First-principles data

| crystal | system | method | remark | core-level Zn 2p binding-energy shift (relative to its element's mean in the defect-free film) [eV] |
|---|---|---|---|---|
| a-InGaZnO<sub>4</sub> (cooling rate 3 K/ps) | Zn atom (neighbours O at 1.93, 1.94 and 1.97 Å; H at 1.69 Å; nearest metal Zn at 2.79 Å; 1.69 Å from the defect) at an O vacancy holding one H (charge +1; as H on metal; the missing O was bonded to 1 In, 1 Ga and 1 Zn; nearest metals In at 1.7 Å, Ga at 2.1 Å, Zn at 2.2 Å, Zn at 2.8 Å and Ga at 3.0 Å) | r2SCAN ΔSCF | not checked against measurements; a learned potential made the glass; without the cell's charged background, about 0.2 eV higher per unit of positive charge | 0.15 |